Calculated properties

compound & case & functional & length of the new Ga-As bond in the product [Å] & length of the new C-Ga bond in the product [Å] \\
\hline
clean c(4×4)α-reconstructed GaAs(001) surface & reaction Ga(C2H5)3(g) → Ga(C2H5)2* + C2H5* (dissociative adsorption; Ga(C2H5)2 goes to the As atom and C2H5 to the Ga atom) at the two atoms of one dimer (bare Ga and bare As), the block's central dimer, A_cell = 1.28 nm² & r²SCAN+rVV10 & 2.48 & 1.97 \\